Calculated properties

1. hafnium oxide HfO<sub>2</sub> [Pca2<sub>1</sub>], Zr<sub>Hf</sub>–Ti<sub>Hf</sub> pair, charge -1, spin 1/2, about C1 symmetry, nucleus: Hf with 7 O at 2.05 to 2.26 Å, 3.54 Å from the atom with the most spin: HSE (remark: hardly checked against measurements for such a metal; the electron may be partly the host's own; the isotropic part lacks core polarization) isotropic hyperfine coupling constant of ¹⁷⁷Hf 4.73 MHz, axial part (A∥ − A<sub>iso</sub>)/2 of the ¹⁷⁷Hf hyperfine tensor 0.20 MHz